First-principles data

Calculations on the Si1−xGex (x = 0.25)/Si1−xGex (x = 0.625) interface grown on Si0.75Ge0.25(001) with HSE06+SOC yield an electron barrier from the first layer into the second of 0.183 eV, a hole barrier from the first layer into the second of -0.389 eV, a theoretical first layer's gap of 1.020 eV and a theoretical second layer's gap of 0.814 eV.
Calculations on In0.1875Al0.8125As0.75P0.25/In0.125Ga0.875As on GaAs(110) with HSE06+SOC yield an electron barrier from the first layer into the second of -0.243 eV, a hole barrier from the first layer into the second of -0.574 eV, a theoretical first layer's gap of 1.925 eV and a theoretical second layer's gap of 1.108 eV.
Calculations on Zn0.375Cd0.625S/Hg0.0625Zn0.75Mg0.1875S on ZnSe(001) with HSE06+SOC yield an electron barrier from the first layer into the second of 0.544 eV, a hole barrier from the first layer into the second of -0.045 eV, a theoretical first layer's gap of 2.429 eV and a theoretical second layer's gap of 2.928 eV.
With HSE06+SOC, we obtain for In0.125Al0.125Ga0.75As0.125P0.875/GaAs on GaAs(110) an electron barrier from the first layer into the second of -0.252 eV, a hole barrier from the first layer into the second of -0.391 eV, a theoretical first layer's gap of 1.947 eV and a theoretical second layer's gap of 1.304 eV.
With HSE06+SOC, we obtain for the InP/In0.5625Al0.4375As0.25P0.75 interface grown on InP(110) an electron barrier from the first layer into the second of 0.320 eV, a hole barrier from the first layer into the second of -0.004 eV, a theoretical first layer's gap of 1.384 eV and a theoretical second layer's gap of 1.700 eV.
Calculations on AlSb/In0.1875Al0.8125As0.3125Sb0.6875 on InAs(110) with HSE06+SOC yield an electron barrier from the first layer into the second of 0.002 eV, a hole barrier from the first layer into the second of 0.126 eV, a theoretical first layer's gap of 1.362 eV and a theoretical second layer's gap of 1.489 eV.
With a dielectric-dependent hybrid+SOC, we obtain for the β-AlInxGa1−xO3 (x = 0.25)/β-(AlxGa1−x)2O3 (x = 0.25) interface grown on β-Ga2O3(−201) an electron barrier from the first layer into the second of -0.313 eV, a theoretical first layer's gap of 5.746 eV and a theoretical second layer's gap of 5.409 eV.
With HSE06+SOC, we obtain for the Hg0.0625Mg0.9375S0.875Se0.125/Cd0.375Mg0.625S0.75Se0.25 interface grown on ZnSe(001) an electron barrier from the first layer into the second of -0.254 eV, a hole barrier from the first layer into the second of -0.331 eV, a theoretical first layer's gap of 3.585 eV and a theoretical second layer's gap of 3.000 eV.
Calculations on the InP/In0.125Al0.75Ga0.125As interface grown on InP(001) with HSE06+SOC yield an electron barrier from the first layer into the second of 0.460 eV, a hole barrier from the first layer into the second of -0.184 eV, a theoretical first layer's gap of 1.384 eV and a theoretical second layer's gap of 1.660 eV.
Calculations on the Ge/Hg0.0625Zn0.75Mg0.1875Se interface grown on Ge(110) with HSE06+SOC (remark: this method failed a lab check: barrier for electrons) yield an electron barrier from the first layer into the second of 0.005 eV.
Calculations on the YGaxIn1−xO3 (x = 0.75)/SrxPb1−xTiO3 (x = 0.5) interface grown on Sr0.5Pb0.5TiO3(001) with a dielectric-dependent hybrid+SOC (remark: this method failed a lab check: barrier for electrons) yield an electron barrier from the first layer into the second of -1.920 eV.
Calculations on the AlAs1−xPx (x = 0.75)/Al0.5Ga0.5As0.75P0.25 interface grown on GaAs(110) with HSE06+SOC yield an electron barrier from the first layer into the second of 0.413 eV, a hole barrier from the first layer into the second of -0.433 eV, a theoretical first layer's gap of 1.983 eV and a theoretical second layer's gap of 1.962 eV.
Calculations on the AlAs1−xPx (x = 0.5)/AlxGa1−xAs (x = 0.9375) interface grown on Al0.9375Ga0.0625As(001) with HSE06+SOC yield an electron barrier from the first layer into the second of 0.285 eV, a hole barrier from the first layer into the second of -0.193 eV, a theoretical first layer's gap of 1.898 eV and a theoretical second layer's gap of 1.990 eV.
With a dielectric-dependent hybrid+SOC, we obtain for CaHfO3/CaHf0.75Ti0.25O3 on CaHfO3(001) (remark: this method failed a lab check: barrier for electrons) an electron barrier from the first layer into the second of -1.515 eV.
Calculations on the Ge/Si0.59375Ge0.28125Sn0.125 interface grown on Ge(110) with HSE06+SOC yield an electron barrier from the first layer into the second of -0.183 eV, a hole barrier from the first layer into the second of 0.293 eV, a theoretical first layer's gap of 0.716 eV and a theoretical second layer's gap of 0.826 eV.
Calculations on the Si0.0625Ge0.875Sn0.0625/Si1−xGex (x = 0.25) interface grown on Si0.75Ge0.25(001) with HSE06+SOC yield an electron barrier from the first layer into the second of -0.270 eV, a hole barrier from the first layer into the second of 0.841 eV, a theoretical first layer's gap of 0.450 eV and a theoretical second layer's gap of 1.020 eV.
Calculations on the In0.5Al0.1875Ga0.3125P/GaAs interface grown on GaAs(001) with HSE06+SOC yield an electron barrier from the first layer into the second of -0.294 eV, a hole barrier from the first layer into the second of -0.562 eV, a theoretical first layer's gap of 2.160 eV and a theoretical second layer's gap of 1.304 eV.
Calculations on ZnS0.1875Te0.8125/MgS0.0625Se0.9375 on InP(001) with HSE06+SOC yield an electron barrier from the first layer into the second of -0.072 eV, a hole barrier from the first layer into the second of 1.747 eV, a theoretical first layer's gap of 1.869 eV and a theoretical second layer's gap of 3.544 eV.
Calculations on the InSb/In0.8125Al0.0625Ga0.125Sb interface grown on InSb(001) with HSE06+SOC yield an electron barrier from the first layer into the second of -0.002 eV, a hole barrier from the first layer into the second of -0.020 eV, a theoretical first layer's gap of 0.077 eV and a theoretical second layer's gap of 0.055 eV.
With HSE06+SOC, we obtain for the In0.4375Al0.5Ga0.0625P/In0.3125Al0.0625Ga0.625P interface grown on GaAs(001) an electron barrier from the first layer into the second of 0.152 eV, a hole barrier from the first layer into the second of -0.296 eV, a theoretical first layer's gap of 2.164 eV and a theoretical second layer's gap of 2.021 eV.
With HSE06+SOC, we obtain for the GaAs0.5625P0.3125Sb0.125/AlAs1−xPx (x = 0.75) interface grown on GaAs(001) an electron barrier from the first layer into the second of -0.385 eV, a hole barrier from the first layer into the second of 0.901 eV, a theoretical first layer's gap of 1.354 eV and a theoretical second layer's gap of 1.870 eV.
Calculations on InAs0.125P0.875/InAs0.625P0.375 on GaSb(001) with HSE06+SOC yield an electron barrier from the first layer into the second of -0.237 eV, a hole barrier from the first layer into the second of -0.104 eV, a theoretical first layer's gap of 0.858 eV and a theoretical second layer's gap of 0.517 eV.
With HSE06+SOC, we obtain for GaN/Al0.1875Ga0.8125N on ZnO(0001) an electron barrier from the first layer into the second of 0.198 eV, a theoretical first layer's gap of 3.036 eV and a theoretical second layer's gap of 3.342 eV.
With HSE06+SOC, we obtain for the In0.1875Ga0.8125P0.8125Sb0.1875/Ge interface grown on Ge(110) (remark: this method failed a lab check: barrier for electrons) an electron barrier from the first layer into the second of -0.305 eV.